DFT results

Ga1 Hf4 N2 [P2_1/m, No. 11], V_{Ga}⁰, pure-element reservoirs, 28-atom supercell | vdW-DF2 (remark: doubtful: it includes the strain energy of another functional's geometry) | formation energy 0.8 eV
K2 Mo1 O3 S1 [C2/m, No. 12], Mo_{i}⁰, pure-element reservoirs, 28-atom supercell | r2SCAN+D3(BJ)-ATM | formation energy 4.1 eV
Sr8AsP5 [I-4], neutral H interstitial, 28-atom cell, from the pure elements | HSE06 (remark: doubtful: it includes the strain energy of another functional's geometry) | formation energy -0.9 eV
C3 Nb4 Ta2 [Cm, No. 8], V_{Nb}⁰ (site 1 of 4), pure-element reservoirs, 27-atom supercell | HSE06 (remark: doubtful: it includes the strain energy of another functional's geometry) | formation energy 5.5 eV
Mo2 W5 [R-3m, No. 166], V_{W}⁰ (next to 4 Mo and 4 W), 28-site supercell, μ_W at the W-rich limit | r2SCAN+SOC (remark: doubtful: it includes the strain energy of another functional's geometry) | formation energy 3.5 eV
As4 B5 Ga3 N4 [Cm, No. 8], V_{N}⁰ (site 1 of 4), pure-element reservoirs, 32-atom supercell | HSE06 (remark: doubtful: it includes the strain energy of another functional's geometry) | formation energy 1.6 eV
Cd1 Hg6 Te7 [R3m, No. 160], V_{Te}⁰ (site 2 of 7), pure-element reservoirs, 42-atom supercell | PBEsol | formation energy 1.6 eV
Mo4As3P [Pm], neutral As interstitial, 32-atom cell, from the pure elements | r2SCAN+SOC (remark: doubtful: it includes the strain energy of another functional's geometry) | formation energy 4.1 eV
As2 K2 O1 Sc2 [I4/mmm, No. 139], V_{As}⁰, pure-element reservoirs, 35-atom supercell | r2SCAN+rVV10 | formation energy 3.2 eV
Cu4 Sc3 Si2 [P-62m, No. 189], Cu_{Si}⁰, pure-element reservoirs, 27-atom supercell | MACE-MPA-0 (machine-learned potential) | formation energy 1.6 eV
B1 Ba1 P1 Ru2 [I4mm, No. 107], V_{Ba}⁰, pure-element reservoirs, 25-atom supercell | r2SCAN+SOC (remark: doubtful: it includes the strain energy of another functional's geometry) | formation energy 3.4 eV
ε-trinickel nitride, V_{N}⁰, 24-site supercell, μ_N at the N-rich limit | LDA (remark: doubtful: it includes the strain energy of another functional's geometry) | formation energy 1.8 eV
As1 Cr3 [Pm-3n, No. 223], H_{i}⁰, pure-element reservoirs, 32-atom supercell | SevenNet-l3i5 (machine-learned potential) | formation energy 1.1 eV
CaLa2SbN [P4/mmm], neutral La vacancy, 30-atom cell, from the pure elements | GAM (remark: doubtful: it includes the strain energy of another functional's geometry) | formation energy 0.3 eV
Al5 Rh1 Y1 [P4/mmm, No. 123], Al_{Y}⁰, pure-element reservoirs, 56-atom supercell | PET-OMat-S (machine-learned potential) | formation energy 3.0 eV
Co8 Ge1 [I4/mmm, No. 139], Ge_{Co}⁰ (next to 11 Co and 1 Ge), 27-site supercell, μ_Co at the Co-rich limit | r2SCAN+rVV10 (remark: doubtful: it includes the strain energy of another functional's geometry) | formation energy 0.6 eV
Pb4SeTe3 [C2/m], neutral Se vacancy, 48-atom cell, from the pure elements | PBEsol | formation energy 2.2 eV
Ge4 Si3 Sn5 [Pm, No. 6], V_{Si}⁰ (next to 4 Sn), pure-element reservoirs, 24-atom supercell | PET-OMat-S (machine-learned potential) | formation energy 0.8 eV
Cd5 Hg1 Te6 [P1, No. 1], V_{Te}⁰ (site 2 of 6), pure-element reservoirs, 24-atom supercell | PBEsol | formation energy 1.9 eV
Nb3CN2 [Cmc21], neutral Nb vacancy (next to 1 C and 5 N), 24-atom cell, from the pure elements | PET-OMat-S (machine-learned potential) | formation energy 2.5 eV
Ba2Mg3Al [R-3m], neutral Mg-on-Ba antisite, 24-atom cell, from the pure elements | PBEsol | formation energy 0.7 eV
Na5PuO6 [C2/m], neutral Pu-on-Na antisite (site 2 of 3), 36-atom cell, from the pure elements | PBEsol | formation energy -4.4 eV
Mg1 Ni1 Y2 [P4/mmm, No. 123], Mg_{i}⁰, pure-element reservoirs, 32-atom supercell | LDA (remark: doubtful: it includes the strain energy of another functional's geometry) | formation energy 0.1 eV
In4 N3 P1 [Pm, No. 6], V_{N}⁰ (site 1 of 3), pure-element reservoirs, 32-atom supercell | PBEsol | formation energy 0.8 eV
Pb7S4Se3 [C2/m], neutral Se-on-Pb antisite (site 4 of 4), 42-atom cell, from the pure elements | AM05 (remark: doubtful: it includes the strain energy of another functional's geometry) | formation energy 2.2 eV
Ag1 Hf1 Pd2 [P4/mmm, No. 123], Ag_{Hf}⁰, pure-element reservoirs, 32-atom supercell | optB88-vdW (remark: doubtful: it includes the strain energy of another functional's geometry) | formation energy 1.4 eV
As1 In6 P5 [C2, No. 5], V_{In}⁰ (site 2 of 3), pure-element reservoirs, 36-atom supercell | rVV10 (remark: doubtful: it includes the strain energy of another functional's geometry) | formation energy 3.2 eV
K2TlSbCl6 [R3], neutral K vacancy (site 2 of 2), 30-atom cell, from the pure elements | HSE06 (remark: doubtful: it includes the strain energy of another functional's geometry) | formation energy 4.3 eV
Ca1 Ge1 Li2 [Fm-3m, No. 225], Li_{i}⁰, pure-element reservoirs, 64-atom supercell | PET-MAD-S 1.6 (machine-learned potential) | formation energy 1.9 eV
Ti2Ru3Ir3Al4 [Imm2], neutral Al-on-Ru antisite (site 2 of 3), 24-atom cell, from the pure elements | PET-OMAD-S (machine-learned potential) | formation energy 1.4 eV
Cl4 N1 V1 [P-1, No. 2], N_{i}⁰, pure-element reservoirs, 36-atom supercell | vdW-DF2 (remark: doubtful: it includes the strain energy of another functional's geometry) | formation energy 0.8 eV
Ag2Cu [P4/mmm], neutral N interstitial, 24-atom cell, Ag-rich | r2SCAN+D3(BJ)-ATM+SOC (remark: doubtful: it includes the strain energy of another functional's geometry) | formation energy 1.7 eV